Calculated properties

aqueous conversion of [Hf(OH)2(H2O)6]²⁺ (dodecahedral, singlet) to [Hf(OH)2(H2O)5]²⁺ (pentagonal bipyramidal, singlet), stoichiometry completed with H₂O(l)
functional: LC-ωPBE-D3(BJ)/SMD//B3LYP-D4 with no outer waters
remark: not checked against measurements
change in standard Gibbs free energy at 25 °C: -16.7 kJ/mol

reaction [SnCl5(H2O)]⁻ (octahedral, singlet) → [SnCl5]⁻ (trigonal bipyramidal, singlet) in water, stoichiometry completed with H₂O(l)
functional: ωB97M-V/SMD//B3LYP-D4 with no outer waters
remark: not checked against measurements
change in standard Gibbs free energy at 25 °C: 19.0 kJ/mol

aqueous conversion of [Pb(C2H7NO)(H2O)4]²⁺ (distorted pentagonal pyramidal, singlet, ligand bound by 1 alcohol OH and 1 amine N, protonated at coordinated alcohol O) to [Pb(C2H7NO)(H2O)3]²⁺ (square pyramidal, singlet, ligand bound by 1 alcohol OH and 1 amine N, protonated at coordinated alcohol O), balanced by liquid water; ligand, in any protonation state: ethanolamine
functional: r²SCAN-D4/SMD//B3LYP-D4 with no outer waters
remark: not checked against measurements
change in standard Gibbs free energy at 25 °C: 0.6 kJ/mol

aqueous conversion of [Co(C2O4)(H2O)4]⁺ (octahedral, singlet, ligand bound by 2 carboxyl O) to [Co(C2HO4)(OH)(H2O)3]⁺ (octahedral, quintet, ligand bound by 2 carboxyl O, protonated at carboxyl O), balanced by liquid water; ligand, in any protonation state: oxalate
functional: PBE0-D3(BJ)/SMD//B3LYP-D4 with no outer waters
remark: not checked against measurements
change in standard Gibbs free energy at 25 °C: 15.6 kJ/mol

the aqueous conversion of [Cu(OH)2(H2O)3] (square pyramidal, doublet) to [Cu(OH)2(H2O)] (T-shaped, doublet), balanced by liquid water
functional: LC-ωPBE-D3(BJ)/SMD//B3LYP-D4 with no outer waters
remark: not checked against measurements
change in standard Gibbs free energy at 25 °C: 4.4 kJ/mol

aqueous conversion of [NiCl3(OH)(H2O)]²⁻ (distorted trigonal bipyramidal, triplet) to [NiCl3(OH)(H2O)2]²⁻ (octahedral, triplet), stoichiometry completed with H₂O(l)
functional: LC-ωPBE-D3(BJ)/SMD//B3LYP-D4 with no outer waters
remark: not checked against measurements; a species may have a lower form
change in standard Gibbs free energy at 25 °C: 24.9 kJ/mol

aqueous conversion of [WF5(H2O)] (octahedral, doublet) to [WF5(H2O)2] (pentagonal bipyramidal, doublet), stoichiometry completed with H₂O(l)
functional: LC-ωPBE-D3(BJ)/SMD//B3LYP-D4 with no outer waters
remark: not checked against measurements
change in standard Gibbs free energy at 25 °C: 32.9 kJ/mol

aqueous conversion of [Fe(C3H2O4)(H2O)4]⁺ (octahedral, sextet, ligand bound by 2 carboxyl O) to [Fe(C3H3O4)(OH)(H2O)3]⁺ (octahedral, sextet, ligand bound by 2 carboxyl O, protonated at carboxyl O), balanced by liquid water; ligand, in any protonation state: malonate
functional: LC-ωPBE-D3(BJ)/SMD//B3LYP-D4 with no outer waters
remark: not checked against measurements
change in standard Gibbs free energy at 25 °C: 18.8 kJ/mol